DFT results

According to r2SCAN, TaW3 (P4/mmm) has a mean atomic volume of 16 Å³ per atom.

According to r2SCAN+U, Cs2Ni(SO4)2·6H2O (#14) has a ratio of bulk to shear moduli (K/G) of 2.88, a longitudinal speed of sound of 3.78 km/s, a transverse elastic wave velocity vt of 1.84 km/s, a Debye velocity of 2.07 km/s, a TD of 273 K and a lower limit of lattice thermal conductivity of 0.81 W/(m K).

At the r2SCAN+rVV10 level, C10H9AgF3N3O3S (#2) shows a band gap pressure coefficient of -4.8 meV/GPa, a calculated hydrostatic deformation potential of the gap (dE_g/dlnV) of 0.07 eV, a calculated slope of the minimum direct gap vs. ln(V/V0) of 0.03 eV and a hydrostatic bulk modulus of 14.3 GPa.

At the r2SCAN level, Ti2Pd8Ge (#71) shows an average Bader volume of Ti of 9.7 Å3, an average Bader volume of Pd of 17.1 Å3 and an average Bader volume of Ge of 12.2 Å3.